First-principles data

Formula & Space group & System & Theory & Remark & Result & measured \\
\hline
BaMgAgGe2 & I-4m2 & (100) surface, 6.8 Å film & HSE06 & - & calculated E$_{gap}$ 0.00 eV & - \\
YPtPdIn & F$\bar{4}$3m & Cu$_\text{Pt}$, 1 in every 8 substituted & HSE06 & - & energy of substitution 1.56 eV & - \\
CdMn$_{2}$Br$_{6}$ & C2/m & 2D form, layer count 1 & LDA & - & electron affinity (EA) 4.40 eV & - \\
Sr3CaRh2Ag2N2 & Fmmm & - & PBEsol & - & bulk modulus 74 GPa & - \\
hexagonal LiO & P6$_{3}$/mmc & Bi$_\text{Li}$ (site 2 of 2), 1 in every 16 substituted & r2SCAN & doubtful & energy of substitution 0.77 eV & - \\
Ta$_{2}$Pt & I4/mcm & (101)-oriented surface, 12.0 Å thick film & LDA & - & E$_{vac}$ − E$_{F}$ 4.33 eV & - \\
ordered TiGe$_{0.5}$Si$_{1.5}$ & Pmm2 & (110)-oriented surface, 9.0 Å thick film & r2SCAN & - & average nearest-neighbour interatomic distance 2.579 angstrom; geometric slab thickness excluding atomic radii 6.950 angstrom; minimum distance between any two atoms 2.442 angstrom & - \\
MgHf$_{5}$Ir$_{6}$ & C2/m & Pt$_\text{Ir}$ (next to 6 Hf, 4 Ir and 2 Mg), 1 in every 12 substituted & HSE06 & - & density of states within about 0.4 eV of the Fermi energy 0.401 states/eV per atom & - \\
AgIBr$_{2}$ & C2/m & (100)-oriented surface, 11.0 Å thick film & rMGGAC & - & E$_{vac}$ − E$_{VBM}$ 6.10 eV & - \\
Rb4CdP2 & R-3m & - & DD-RSH-CAM & - & calculated largest energy gap near the Fermi level 1.751 eV; calculated HOMO-LUMO gap 1.751 eV & - \\
ordered Sr$_{0.5}$Ca$_{0.5}$Te$_{2}$ & P4/nbm & (100)-oriented surface, 3.4 Å thick film & HSE06 & - & calculated E$_{gap}$ 1.58 eV & - \\
TiCoAl5 & P4/mmm & neutral Co-on-Al antisite (11-fold site), 28-atom cell, from the pure elements & PBEsol & - & defect formation energy 0.46 eV & - \\
Zr$_{3}$IrRh$_{2}$Zn$_{3}$ & P$\bar{6}$2m & (10$\bar{1}$0)-oriented surface, 6.3 Å thick film & PBEsol & - & density of states within about 0.2 eV of the Fermi energy 0.610 states/eV per atom & - \\
MgGa$_{6}$Al & P4/mmm & - & LDA & - & density of states within about 0.4 eV of the Fermi energy 0.370 states/eV per atom & - \\
ordered Hf$_{0.5}$Ti$_{0.5}$N & R$\bar{3}$m & (11$\bar{2}$0)-oriented surface, 9.3 Å thick film & optB88-vdW & - & density of states within about 0.2 eV of the Fermi energy 0.467 states/eV per atom & - \\
CaAu$_{4}$Ag$_{2}$ & I4/mmm & (101)-oriented surface, 8.5 Å thick film & r²SCAN+SOC & - & E$_{vac}$ − E$_{F}$ 4.65 eV & - \\
Nb$_{3}$Ir & Pm$\bar{3}$n & Cr$_\text{Nb}$, 1 in every 24 substituted & PBEsol & - & energy of substitution 0.80 eV & - \\
K$_{2}$PdS$_{2}$ & Pbam & (100)-oriented surface, 13.6 Å thick film & HSE06 & - & E$_{vac}$ − E$_{VBM}$ 4.28 eV & - \\
V$_{8}$Ru & I4/mmm & (101)-oriented surface, 11.2 Å thick film & BLYP & doubtful: it includes the strain energy of another functional's geometry & surface energy γ 2.26 J/m2 & - \\
YScCu & P4/nmm & neutral Y$_\text{Sc}$, supercell of 24 atoms & HSE12s & - & density of states within about 0.4 eV of the Fermi energy 0.906 states/eV per atom & - \\
W$_{2}$Fe$_{3}$P & P6$_{3}$/mmc & - & PBEsol & - & net magnetic moment μ 0.36 Bohr magnetons per atom & - \\
CaMg8Rh4 & C2/m & neutral Mg vacancy (next to 6 Mg and 4 Rh), 26-atom cell, from the pure elements & r2SCAN & - & defect formation energy 1.84 eV & - \\
hexagonal La2O3 & P-3m1 & (10-11) surface, 8.9 Å film & HSE06 & - & electron affinity (EA) 0.82 eV & La2O3 (P-3m1): electron affinity = 1.9 eV \\
K$_{3}$H$_{2}$GeNO$_{3}$ & P$\bar{1}$ & In$_\text{Ge}$, 1 in every 4 substituted & mBEEF & - & net spin magnetic moment per cell 1 μ_B; largest atomic spin magnetic moment 0.462 μ_B & - \\
Zr$_{2}$V$_{3}$Cr & R$\bar{3}$m & Ta$_\text{V}$, 1 in every 12 substituted & HSE06 & - & density of states within about 0.4 eV of the Fermi energy 0.806 states/eV per atom & - \\
LaIrH$_{6}$ & R$\bar{3}$m & Sc$_\text{La}$, 1 in every 4 substituted & HSE06 & - & calculated largest energy gap near the Fermi level 3.135 eV; calculated HOMO-LUMO gap 3.135 eV & - \\
TiTaMn & I4mm & (110)-oriented surface, 10.7 Å thick film & HISS & - & E$_{vac}$ − E$_{F}$ 4.53 eV & - \\
AlGaSSe2 & Cc & - & LAK & - & ΔE$_{mix}$ vs. Imm2 Ga$_{2}$SSe$_{2}$ and Imm2 Al$_{2}$SSe$_{2}$ 1.868 meV atom⁻¹ & - \\
ScTlGeCl$_{6}$ & - & (11$\bar{2}$0)-cut slab, film thickness ~10 Å, plane indexed on the ordered lattice, I replacing the outermost Cl atoms & HSE06 & - & calculated E$_{gap}$ 3.99 eV & - \\
CdHg$_{3}$Se$_{3}$Te & R3m & Bi$_\text{Hg}$, 1 in every 12 substituted & r²SCAN+D4 & doubtful & energy of substitution 0.78 eV & - \\
Zn4SSe3 & P-43m & neutral Zn interstitial, 32-atom cell, from the pure elements & r²SCAN+D4 & - & defect formation energy 3.49 eV & - \\
TaPt & Pmma & (100) surface, 11.5 Å film & r²SCAN+rVV10 & - & density of states within about 0.2 eV of the Fermi energy 0.890 states/eV per atom & - \\